Calculated properties

We ran harmonic transition-state theory on r2SCAN+rVV10//rev-vdW-DF2 on the reaction Rh(EtCp)(CO)* → Rh(CO)* + (EtCp)* on Rh(111) (remark: the same calculation in rev-vdW-DF2 missed its lab check on barriers; DFT didn't follow the whole path; the slab's lower magnetic state isn't used) and found that its 200 °C forward rate constant, log10(k/s⁻¹) is 6.2, its 300 °C forward rate constant, log10(k/s⁻¹) is 7.4, its 400 °C forward rate constant, log10(k/s⁻¹) is 8.2 and its lg(k<sub>rev</sub>/s⁻¹) at 300 °C, site-normalised, unit coverages is 6.2.